Calculated properties

formula & space group & case & method & calculated bandgap [eV] \\
\hline
BaCaGa4O8 & Imm2, no. 44 & at a pressure of 5 GPa & HISS & 6.02 \\